Calculated properties

Compound & Symmetry & System & Method & Remark & Result \\
\hline
Nb2AlC MAX phase & P63/mmc & r2SCAN structure & GGA-PBEsol & - & ρ₀λ product along a (constant mean free path approximation) 9.97 ×10⁻¹⁶ Ω m²; product of bulk resistivity and electron mean free path for current along c, with constant mean free path 38.9 ×10⁻¹⁶ Ω m²; ρλ product (constant mean free path, from the direction-averaged conductivity) 13.3 ×10⁻¹⁶ Ω m² \\
surface decomposition of AlHI* to AlI* + H* on the Al termination of θ-CuAl$_{2}$(001) & - & - & harmonic transition-state theory on rev-vdW-DF2 & this method missed its lab check on barriers & log10 of the forward rate constant in s⁻¹ at 200 °C 7.4; log10 of the forward rate constant in s⁻¹ at 300 °C 8.4; log10 of the forward rate constant in s⁻¹ at 400 °C 9.1; log10 k$_{b}$ (s⁻¹ per site, unit coverages) at 300 °C 9.6 \\
(010) face of orthorhombic NiSi (Pnma, b shortest), initially bare, with fluorine adsorbed at an areal density of 10.6 atoms nm⁻² & - & removal of one surface atom as Ni(g), 1.13 nm² supercell & RPBE//r2SCAN+rVV10 & not checked against measurements; a rebuilt layer, which a real surface needn't reach; an upper bound; the starting surface has a lower form & ΔE$_{removal}$ at the most favorable site found, with any ligands drawn from the surface 4.93 eV \\
CH$_{2}$OH adsorbed on the Si-terminated (112) surface of tetragonal MoSi$_{2}$ & - & - & rev-vdW-DF2 & this method missed its lab check & formation energy relative to CH$_{4}$(g), H$_{2}$O(g) and H$_{2}$(g) 0.64 eV \\
Mo & Im-3m & Os on Mo's site at the top of the slip by 1/2[11-1] on (112) & RPBE on r2SCAN geometries & not checked against measurements & segregation energy at the site closest to the fault plane (negative = bound) -0.574 eV \\
aqueous equilibrium [In(H2O)6]³⁺ + C6H6NO6³⁻ ⇌ [In(C6H6NO6)(H2O)3] + 3 H2O & - & ligand, in any protonation state: nitrilotriacetate & ωB97M-V/SMD//B3LYP-D4 with 12 explicit outer waters & this method missed its lab check; the method's mean absolute error on like measurements is 1.8 log units & common logarithm of the equilibrium binding constant at 25 °C 24.0; standard molar Gibbs energy of reaction at 25 °C -136.8 kJ mol⁻¹ \\
the reaction Al(C2H5)* → Al* + C2H5* on Al/Ni-terminated NiAl(110) & - & - & r2SCAN+rVV10//rev-vdW-DF2 & this method puts whole depositions too far uphill & reaction energy relative to isolated adsorbed species, without coadsorbate interactions 1.50 eV \\
cyclo[C(C(CH2)(CH3))CHCHC(CH3)CHCH] adsorbed on Ru(0001) & - & - & RPBE//rev-vdW-DF2 & the same calculation in rev-vdW-DF2 missed its lab check on binding energies & harmonic Gibbs free energy of adsorption at 10 Pa and 200 °C 0.38 eV; harmonic Gibbs free energy of adsorption at 10 Pa and 300 °C 0.71 eV; harmonic Gibbs free energy of adsorption at 10 Pa and 400 °C 1.04 eV \\
Σ11 (332)[1-10] symmetric tilt grain boundary in CsCl-type RuAl & - & - & RPBE & not checked against measurements & interfacial energy of the grain boundary 1.144 J m-2 \\
beta-Ga$_{2}$O$_{3}$ & C2/m & Ga$_\text{i}$-S$_\text{O}$ pair, charge +1, on the Ga site with 6 O at 1.94 to 2.08 Å and the O site with 3 Ga at 1.84 to 1.94 Å, atom: Ga with 3 O at 1.95 to 2.01 Å, 1 Ga at 2.23 Å and 1 S at 2.31 Å, part of the defect & r2SCAN ΔSCF & such values missed their lab check, which had only other elements & Ga 2p XPS chemical shift vs. the mean of all gallium sites in the defect-free crystal -0.58 eV; initial-state contribution to the Ga 2p core-level shift relative to the average over Ga sites in the perfect crystal 0.22 eV; screening contribution to the Ga 2p binding-energy shift vs. the gallium site average in the pristine crystal -0.80 eV \\
silicon (001) (clean, 2x1 reconstruction) & - & band of the Si-H stretch of SiH2 bonded to C and Si (2 modes per cell) at the reacting site after the step SiH3CH3(g) → SiH2CH3* + H* (at the two atoms of one dimer (bare Si and bare Si)), 2.4 nm² surface cell & rev-vdW-DF2 & the product may have lower forms & average length of the stretching bonds 1.501 angstrom \\
RhCp(CO)2 adsorbed on Rh(211) & - & - & rev-vdW-DF2 & a bond is so stretched that an adsorbate may be little more than its pieces & shortest Rh-Rh bond length at the adsorbate/surface interface 2.66 angstrom; nearest surface Rh distance from adsorbate C 1.99 angstrom; intramolecular Rh–H bond length of the adsorbed species 2.00 angstrom; longest C–C bond in the adsorbed species 1.49 angstrom; intramolecular Rh–C bond length of the adsorbed species 2.00 angstrom; intramolecular C–O bond length of the adsorbed species 1.18 angstrom \\